Calculated properties

Q: What does r2SCAN give for ordered Sn<sub>0.6</sub>Si<sub>0.1</sub>Ge<sub>0.3</sub> (Imm2, orthorhombic) (under 2 GPa pressure)?
A: The maximum distance from Si to its first-shell neighbors is 2.600 Å and the ΔV/V is -3.486 %.

Q: What does r2SCAN give for Ti<sub>4</sub>MoGeSi<sub>2</sub> (Imm2, orthorhombic) (+1.2% equibiaxial strain in (001))?
A: The maximum distance from Si to its first-shell neighbors is 2.908 Å and the relative change in the (001) interplanar spacing is -1.325 %.

Q: What does PBEsol give for ZrTi<sub>2</sub>NiSi<sub>4</sub> (Pm, monoclinic) (-2.4% equibiaxial strain in (001))?
A: The maximum distance from Si to its first-shell neighbors is 2.740 Å and the relative change in the (001) interplanar spacing is 4.608 %.

Task: estimate the r2SCAN result for ZnSiO<sub>3</sub> (Ibam, orthorhombic) (-2% [001] uniaxial strain).
Answer: maximum distance from Si to its first-shell neighbors 1.617 Å and mean transverse strain ε<sub>trans</sub> 1.019 %

Task: estimate the r2SCAN result for H-type La<sub>2</sub>Si<sub>2</sub>O<sub>7</sub>.
Answer: maximum distance from Si to its first-shell neighbors 1.669 Å

Q: What does r2SCAN give for CoPdNi<sub>2</sub>Si<sub>4</sub> (Pm, monoclinic) (-3% equibiaxial strain in (001))?
A: The maximum distance from Si to its first-shell neighbors is 2.666 Å and the relative change in the (001) interplanar spacing is 2.887 %.

Task: estimate the r2SCAN result for Ag<sub>2</sub>SiS<sub>3</sub> (P2<sub>1</sub>/c, monoclinic) (+1% [010] uniaxial strain).
Answer: maximum distance from Si to its first-shell neighbors 2.180 Å and mean transverse strain ε<sub>trans</sub> -0.391 %

Q: What does r2SCAN give for Zr<sub>2</sub>TiCo<sub>2</sub>Si<sub>3</sub> (Cmc2<sub>1</sub>, orthorhombic) (+1% equibiaxial strain in (001))?
A: The maximum distance from Si to its first-shell neighbors is 2.997 Å and the relative change in the (001) interplanar spacing is -0.568 %.

Task: estimate the r2SCAN result for Si5S6 (C2/m) (+0.8% uniaxial strain along [100]).
Answer: maximum distance from Si to its first-shell neighbors 2.820 Å and mean transverse strain ε<sub>trans</sub> 0.080 %

Task: estimate the PBEsol result for FeCoSi (Pnma) (remark: doubtful: the run may have ended in a false, metastable or unconverged electronic or spin state).
Answer: maximum distance from Si to its first-shell neighbors 2.529 Å

Q: What does r2SCAN give for LaNiSnSi (Cmcm)?
A: The maximum distance from Si to its first-shell neighbors is 2.383 Å.

Q: What does HSE06+D3 give for Si<sub>2</sub>H<sub>2</sub>Cl<sub>4</sub> (P2<sub>1</sub>/c, monoclinic) (under 2 GPa pressure)?
A: The maximum distance from Si to its first-shell neighbors is 1.468 Å and the ΔV/V is -18.05 %.

Q: What does r2SCAN give for Ru<sub>6</sub>Al<sub>4</sub>SiGe (C2/m, monoclinic) (-0.5% [100] uniaxial strain)?
A: The maximum distance from Si to its first-shell neighbors is 2.566 Å and the mean transverse strain ε<sub>trans</sub> is 0.134 %.

Q: What does r2SCAN give for Ga2Si2O7 (C2/m) (-1.2% uniaxial strain along [001])?
A: The maximum distance from Si to its first-shell neighbors is 1.639 Å and the mean transverse strain ε<sub>trans</sub> is 0.360 %.

Task: estimate the r2SCAN result for HfZr<sub>3</sub>Mo<sub>2</sub>Si<sub>4</sub> (Amm2, orthorhombic) (+1% equibiaxial strain in (001)).
Answer: maximum distance from Si to its first-shell neighbors 2.818 Å and relative change in the (001) interplanar spacing -0.626 %

Q: What does r2SCAN give for Y<sub>3</sub>Sc<sub>2</sub>SiTe<sub>5</sub> (C2/m, monoclinic) (-1.6% equibiaxial strain in (010))?
A: The maximum distance from Si to its first-shell neighbors is 3.013 Å and the relative change in the (010) interplanar spacing is 0.471 %.